## MgTaPd₆ (P4/mmm), Mn-for-Mg substitution, 1 of 4 replaced
DFT (PBEsol) results
electronic DOS in a window of about ±0.4 eV centered on the Fermi energy: 0.521 states/eV per atom
spin polarization around the Fermi energy: 8.05 %
total spin magnetic moment of the cell: 4.131 μB
largest on-site spin moment: 3.989 μB

## TaAu₂Cu (P4/mmm)
BEEF-vdW results
electronic DOS in a window of about ±0.4 eV centered on the Fermi energy: 0.553 states/eV per atom

## GeSi₆C₆Sn (Cm), neutral missing Si atom (site 5 of 6), calculated in a cell of 28 atoms
HSE06 hybrid DFT results
electronic DOS in a window of about ±0.4 eV centered on the Fermi energy: 0.009 states/eV per atom

## Ni₁₂P₅ (P1̄), neutral missing P atom (10-fold site), calculated in a cell of 34 atoms
r2SCAN meta-GGA results
remark: doubtful: the average over energy may be far from the value at the Fermi level itself, and can even change the other way
electronic DOS in a window of about ±0.4 eV centered on the Fermi energy: 0.514 states/eV per atom

## Hf₂ZrSeTe₅ (P3m1), Y-for-Hf substitution (next to 3 Se and 3 Te), 12.5% Y-doped
rVV10 results
electronic DOS in a window of about ±0.4 eV centered on the Fermi energy: 0.253 states/eV per atom

## Ta₂AlC MAX phase (P6₃/mmc), Mn-for-Ta substitution, 1 of 16 replaced
rMS-RPBEl results
remark: doubtful: the run may have ended in a false, metastable or unconverged electronic or spin state
electronic DOS in a window of about ±0.4 eV centered on the Fermi energy: 0.383 states/eV per atom
total spin magnetic moment of the cell: 0.001 μB
largest on-site spin moment: 0.000 μB

## Y4Au3Zn (P4/mmm), Sn substituting for Zn, 1 in 4
WC results
electronic DOS in a window of about ±0.4 eV centered on the Fermi energy: 0.731 states/eV per atom

## PdAgS4 (P2/c)
HISS results
electronic DOS in a window of about ±0.4 eV centered on the Fermi energy: 0.463 states/eV per atom

## Zr₅Te₆ (P3̄m1), Mo-for-Zr substitution (site 2 of 4), 1 of 15 replaced
r2SCAN+SOC results
electronic DOS in a window of about ±0.4 eV centered on the Fermi energy: 0.597 states/eV per atom

## YPtAs (P6₃/mmc), Ca-for-Y substitution (site 2 of 2), 25% Ca-doped
r2SCAN meta-GGA results
electronic DOS in a window of about ±0.4 eV centered on the Fermi energy: 0.264 states/eV per atom

## YNiIn (P31m)
DFT-LDA results
electronic DOS in a window of about ±0.4 eV centered on the Fermi energy: 0.716 states/eV per atom

## Au2CuIn2Sn (P-4m2)
r2SCAN meta-GGA results
electronic DOS in a window of about ±0.4 eV centered on the Fermi energy: 0.355 states/eV per atom

## BaLaPd₂Sb₂ (P3̄m1), Pb-for-Sb substitution, 1 of 8 replaced
HSE12s results
electronic DOS in a window of about ±0.4 eV centered on the Fermi energy: 0.336 states/eV per atom

## Zr2WCr3 (R-3m)
DFT-LDA results
electronic DOS in a window of about ±0.4 eV centered on the Fermi energy: 0.796 states/eV per atom

## Ta₂₃TiAl₆C₁₈ (P31m)
vdW-DF-C09 results
electronic DOS in a window of about ±0.4 eV centered on the Fermi energy: 0.295 states/eV per atom

## ScNi5Al4 (P4/mmm), Ag substituting for Ni (14-fold site), 1 in 20
HSE06 hybrid DFT results
electronic DOS in a window of about ±0.4 eV centered on the Fermi energy: 0.342 states/eV per atom

## WP2 (C2/m), N substituting for P (6-fold site), 1 in 24
HSE03 results
electronic DOS in a window of about ±0.4 eV centered on the Fermi energy: 0.244 states/eV per atom

## ordered Hf₀.₇₅Zr₁.₂₅O (Imm2)
r2SCAN meta-GGA results
electronic DOS in a window of about ±0.4 eV centered on the Fermi energy: 0.480 states/eV per atom
excess enthalpy over a mechanical mixture of P42/mnm Zr₂O and P42/mnm Hf₂O: 0.712 meV/atom

## Sr₂IrRh₄Sb₃ (P4̄m2), neutral missing Sb atom (5-fold site), calculated in a cell of 30 atoms
HSE06 hybrid DFT results
electronic DOS in a window of about ±0.4 eV centered on the Fermi energy: 0.471 states/eV per atom

## FeIr₃ (Pm3̄m), Rh-for-Ir substitution, 1 of 24 replaced
r2SCAN+rVV10 results
electronic DOS in a window of about ±0.4 eV centered on the Fermi energy: 0.861 states/eV per atom
spin polarization around the Fermi energy: 23.20 %
total spin magnetic moment of the cell: 29.72 μB
largest on-site spin moment: 3.284 μB

## Ti4MoC5 (R-3m), Zr substituting for Ti (site 1 of 2), 25% Zr
DFT-LDA results
electronic DOS in a window of about ±0.4 eV centered on the Fermi energy: 0.294 states/eV per atom

## TiPt4S4Se6 (P3m1)
SCAN+rVV10 results
electronic DOS in a window of about ±0.4 eV centered on the Fermi energy: 0.181 states/eV per atom

## RhPt₂In₄ (C2/m)
r2SCAN meta-GGA results
electronic DOS in a window of about ±0.4 eV centered on the Fermi energy: 0.453 states/eV per atom

## CaHfIr (P4/nmm), Ta substituting for Hf, 1 in 8
HSE06 hybrid DFT results
electronic DOS in a window of about ±0.4 eV centered on the Fermi energy: 0.737 states/eV per atom

## Mg₃Ru₃Ga₂B (P6̄2m), neutral Mg-on-Ru antisite, calculated in a cell of 27 atoms
r2SCAN+SOC results
electronic DOS in a window of about ±0.4 eV centered on the Fermi energy: 0.351 states/eV per atom

## omega-WB₂, Ge-for-W substitution, 1 of 16 replaced
r2SCAN+SOC results
electronic DOS in a window of about ±0.4 eV centered on the Fermi energy: 0.294 states/eV per atom

## Sc₆RuCo (I4/mmm), neutral missing Co atom, calculated in a cell of 32 atoms
HISS results
electronic DOS in a window of about ±0.4 eV centered on the Fermi energy: 0.495 states/eV per atom
spin polarization around the Fermi energy: 53.95 %
largest on-site spin moment: 1.644 μB

## Ti6CuAl5 (Cmmm), Mo substituting for Ti (next to 6 Al, 2 Cu and 4 Ti), 1 in 18
DFT (PBEsol) results
electronic DOS in a window of about ±0.4 eV centered on the Fermi energy: 0.864 states/eV per atom

## ZrSi2 (C2/c), Na substituting for Zr, 1 in 10
HSE06 hybrid DFT results
electronic DOS in a window of about ±0.4 eV centered on the Fermi energy: 0.173 states/eV per atom

## Hf15B3C2N10 (C2/m), close pair
rev-vdW-DF2 results
electronic DOS in a window of about ±0.4 eV centered on the Fermi energy: 0.225 states/eV per atom

## Ta2CrPd9 (P4/mmm)
vdW-DF-C09 results
electronic DOS in a window of about ±0.4 eV centered on the Fermi energy: 0.508 states/eV per atom
spin polarization around the Fermi energy: 44.33 %
largest on-site spin moment: 3.667 μB

## Mg₂YPd₄Zn (R3̄m), neutral Y-on-Mg antisite, calculated in a cell of 32 atoms
AM05 results
electronic DOS in a window of about ±0.4 eV centered on the Fermi energy: 0.427 states/eV per atom